DFT results

* YCuTe2 (I-42d): DFT (PBEsol) C44 5.91 GPa
* Bi2TiZr3P2 (P3m1): SevenNet-l3i5 (machine-learned potential) C44 57.96 GPa, Poisson's ratio νH in the Hill approximation 0.322, aggregate compressional wave velocity VP 4.524 km s⁻¹, isotropic aggregate VS 2.320 km s⁻¹, Debye temperature from elastic constants 277.8 K
* Ti4CN3 (I4/mmm): PET-OMat-S (machine-learned potential) C44 165.8 GPa, Poisson's ratio νH in the Hill approximation 0.225, aggregate compressional wave velocity VP 9.760 km s⁻¹, isotropic aggregate VS 5.813 km s⁻¹, Debye temperature from elastic constants 896.4 K
* Pb5Se4Te (R-3m): GFN1-xTB (tight binding) C44 105.3 GPa, Poisson's ratio νH in the Hill approximation 0.284, aggregate compressional wave velocity VP 4.212 km s⁻¹, isotropic aggregate VS 2.314 km s⁻¹, Debye temperature from elastic constants 256.8 K